[r2SCAN meta-GGA] SrLa5Al5MoO18 [P4mm]: maximum local moment m_max = 0.76 μB, magnetic polarization J = 0.00 T, Fermi-level spin polarization magnitude = 0.00 %, energy by which FM order is favored over the best competing order = -115 meV per magnetic atom
[r2SCAN meta-GGA] CuBeAlSi2S7 [P31], (01-11) slab (remark: may be polar): γ_surf = 0.5 J/m2
[r²SCAN+rVV10] cubic Ir(110) grown on tetragonal W2B(101), fit 2: W_sep = 7.38 J/m2, closest atomic contact across the interface = 2.09 Å, ΔΦ (Ir relative to W2B) = 0.580 eV
[r²SCAN with HSE06 band edges] ZrC on BAs(001) (remark: this method failed a lab check: a barrier's change between two contacts on one III–V crystal; this method failed a lab check: a barrier's change between two nitrides or other such compounds on Si or Ge): Schottky barrier height for electrons = 0.903 eV, Schottky barrier height for holes = 0.858 eV